DFT results

## fcc Ir(110) with one adsorbed H atom per cell, 125 Å² surface cell
LAK + Boltzmann transport results
remark: the same calculation in r2SCAN missed its lab check
diffuseness 1 - p of electron scattering (share of drift momentum lost, 0 if specular): 0.530
added resistivity times thickness per surface of a thick film (averaged over current directions): 3.76 μΩ cm nm
added resistivity times thickness per surface of a thick film (current along [1-10]): 2.69 μΩ cm nm
added resistivity times thickness per surface of a thick film (current along [001]): 4.83 μΩ cm nm
diffuse-scattering cross-section per defect: 5.9 Å²
rise in resistivity times thickness over the clean surface's, scaled to one defect per nm²: 0.41 μΩ cm nm